DFT results

* Fe3GaF12 in R-3c: PBEsol formation energy from the elements -2.25 eV/atom